Simulation summary

Within DFT-PBEsol, Zr₃Zn intermetallic (#47) (remark: without LO-TO splitting) is found to have a highest zone-center phonon frequency of 198 cm⁻¹.
Within DFT-PBEsol, Al5PSb4 (Imm2) is found to have a longitudinal speed of sound in a polycrystal of 5.013 km/s, a transverse speed of sound in a polycrystal of 2.807 km/s and an elastic Debye temperature of 309.4 K.
Within DFT-PBEsol, the rubidium lithium zinc sulfide RbLiZnS₂ (#119) (remark: without LO-TO splitting) is found to have a highest zone-center phonon frequency of 426 cm⁻¹.
Within DFT-r2SCAN, B33 TiNi is found to have a lowest optical phonon at the zone centre (negative if imaginary) of 155.1 cm⁻¹.